Simulation summary

compound  case  functional  remark  core-level O 1s binding-energy shift (relative to its element's mean in the defect-free film) [eV]
InGaZnO₄ in the amorphous state  O atom (of a hydroxyl; neighbours Ga at 1.86 Å (which has 4 O), Zn at 2.04 Å (4 O), Zn at 2.48 Å (5 O); H at 0.985 Å; 0.99 Å from the defect) at interstitial H (charge +1; as a hydroxyl; nearest metals Zn at 2.3 Å, Ga at 2.5 Å, Zn at 2.6 Å, Ga at 2.7 Å and Zn at 3.4 Å)  r2SCAN ΔSCF  a learned potential made the glass; without the cell's charged background, about 0.2 eV higher per unit of positive charge  1.51